Simulation summary

r²SCAN gives Mo4 Nb5 (#139) an average partial charge on niobium by Bader partitioning of 0.38 e and an average partial charge on molybdenum by Bader partitioning of -0.48 e. r²SCAN predicts that Al1 Ca1 Ge2 Pd1 (#119) has a main component Vzz of the EFG tensor at Ge of 6.36 ×10²¹ V/m², a (Vxx − Vyy)/Vzz at the Ge site of 0.11, a magnitude of CQ(Ge) of 30.1 MHz and a highest nuclear quadrupole resonance frequency of germanium of 5.02 MHz. r²SCAN+rVV10 gives K4H2S (I41/amd) a volume of 27 Å3/atom. r²SCAN predicts that Cu1 Sc1 Zr1 (#69) has an unscreened Drude plasma energy of 2.64 eV, a smallest eigenvalue of the unscreened plasma frequency tensor of 2.32 eV, a position of the lowest plasmon resonance of 14.04 eV, a plasmonic figure of merit −ε′/ε″ at 633 nm of 0.64, an opaque-surface solar absorptance α_sol of 35 % and a luminous transmittance of a 10 nm thick film of 25 %. r²SCAN+U shifted to the HSE06 gap predicts that Na2AgMnF8 (Cmmm) has a refractive index at 589 nm for light polarized along a of 1.77, a refractive index along the b axis at 589 nm of 1.52 and a refractive index for 589 nm light polarised parallel to the c-axis of 1.63. r²SCAN predicts that Al1 Mo14 Nb1 (#65) has a computed band gap of 0.0 eV. r²SCAN predicts that Fe5 Ga1 (#12) has a ΔHf of -0.1 eV atom⁻¹. r²SCAN+rVV10 gives Mn2 Se1 Te3 (#6) an absolute value of the spin moment μS at the Mn site (SOC included) of 3.56 μB, an absolute value of the spin moment μS at the Te site (SOC included) of 0.22 μB and a total spin magnetic moment with spin-orbit coupling of 6.31 μB per formula unit.